DFT results

| Formula | Space group | System | Theory | Remark | Result |
|---|---|---|---|---|---|
| CrIr2 | - | (001) thin film, approximately 8 Å in thickness, {0001}-oriented in the parent hexagonal frame, palladium in place of the outermost iridium | PBEsol+DMFT | - | maximum long-time d-shell magnetic moment in the paramagnetic phase 3.431 μB; largest instantaneous d-shell magnetic moment 3.718 μB |
| In2MgO6Si | I4/m | - | LDA | - | calculated band gap 0.96 eV |
| Ag4CuIn3 | P3m1 | - | SevenNet-0 (machine-learned potential) | - | elastic stiffness constant C44 13.44 GPa; Hill-averaged Poisson ratio 0.440; longitudinal acoustic velocity (polycrystalline average) 2.806 km/s; transverse elastic wave velocity in the polycrystal 0.918 km/s; Debye temperature ΘD from the average sound velocity 114.7 K |
| GaInN2Sc4 | P-6m2 | - | SevenNet-l3i5 (machine-learned potential) | - | bulk modulus 106 GPa |
| AgSSeY | P21 | - | PET-MAD-S 1.6 (machine-learned potential) | - | atomic volume 23.2 Å³/atom |
| Pt2Pd3 | I4/mmm | Li substituting for Pd (next to 8 Pd and 4 Pt), 1 in 15 | HSE06 | - | density of states N(E) averaged over approximately EF ± 0.4 eV 1.034 states/eV per atom |
| (100)-oriented AgBaFS surface | P4/nmm | t_film = 4.2 Å | PBEsol | - | CBM depth below vacuum 2.84 eV |
| O4Ti3 | I4/mmm | F atom occupying an O lattice site (4-fold site), 1 out of 20 | N12 | doubtful: it includes the strain energy of another functional's geometry | ΔE_sub 0.47 eV |
| Cr3Ge | Pm-3n | - | rSCAN | - | density of states N(E) averaged over approximately EF ± 0.4 eV 0.731 states/eV per atom |
| (100)-oriented AgCl6InRb surface | C2 | t_film = 6.9 Å | LDA | doubtful: it includes the strain energy of another functional's geometry | surface energy 0.22 J/m^2 |
| AgIn3Sb2Te2 | P-4m2 | neutral Sb on the Ag site, vs. pure elements, 32 atoms/cell | HSE06 | doubtful: it includes the strain energy of another functional's geometry | E_form 2.45 eV |
| FeRuAl6 | Pmn21 | - | LDA | doubtful: it includes the strain energy of another functional's geometry | formation energy per atom -0.43 eV/atom |
| B3 OZn | - | Co atom occupying a Zn lattice site, 1 out of 16 | r²SCAN | - | ΔE_sub 1.08 eV |
| (010)-oriented Al2AsIn3P4 surface | Imm2 | t_film = 8.1 Å | r²SCAN | doubtful: it includes the strain energy of another functional's geometry | surface energy 0.80 J/m^2 |
| Mo2Ga2C | P63/mmc | Al substituting for Mo, 1 in 16 | HSEsol | - | density of states N(E) averaged over approximately EF ± 0.4 eV 0.288 states/eV per atom |
| Ta2Zn3Al3 | Pmmm | neutral Al-on-Ta antisite, 32-atom cell | r²SCAN | - | average outward displacement of the defect's nearest neighbors -0.030 Å; largest atomic shift in the host crystal 0.050 Å |
| (100)-oriented MgRbSb surface | P4/nmm | t_film = 17.0 Å | LDA | - | ionization potential (IP) 3.68 eV |
| I3InK | R3 | - | r²SCAN+D3(BJ) | - | formation energy per atom -1.23 eV/atom |
| BiMg14Mn | P-6m2 | neutral Mn on the Mg site (next to 10 Mg and 2 Mn), 32-atom supercell | r²SCAN | - | density of states N(E) averaged over approximately EF ± 0.4 eV 0.442 states/eV per atom; degree of spin polarisation around EF -17.17 %; maximum local spin moment 4.362 μB |
| Cu2O3Sr | Cmmm | Ca atom occupying a Cu lattice site, 1 out of 12 | PBEsol | - | ΔE_sub -3.79 eV |
| Fe3Pt6MnNi2 | C2/m | - | HSE06 | not the ground state | calculated band gap 0.00 eV |
| InSb | - | (110) thin film, ~8 Å thick, outermost Sb replaced by N | PBEsol | - | E_vac − EF 4.32 eV |
| α-P2W | - | neutral Cu interstitial, supercell size: 36 atoms, chemical potential limit: P-rich | PBEsol | - | E_form 2.19 eV |
| AlTaY | P4/nmm | neutral Ta on the Al site, 24-atom supercell | OFR2 | - | density of states N(E) averaged over approximately EF ± 0.4 eV 0.925 states/eV per atom |